DFT results

crystal & symmetry & system & theory & distance between the Zn-O neighbours that the load stretches most (at 0% shear strain) [Å] & distance between the Zn-O neighbours that the load stretches most (at 1.4% shear strain) [Å] & distance between the Zn-O neighbours that the load stretches most (at 3.5% shear strain) [Å] & distance between the Zn-O neighbours that the load stretches most (at 7% shear strain) [Å] & distance between the Zn-O neighbours that the load stretches most (at 10.5% shear strain) [Å] & distance between the Zn-O neighbours that the load stretches most (at 14% shear strain) [Å] \\
\hline
ZnO & P63mc & wurtzite structure, in shear on (10-11) along [-12-10], other stresses relaxed & DFT-r2SCAN & 1.973 & 1.973 & 1.974 & 1.974 & 1.976 & 1.979 \\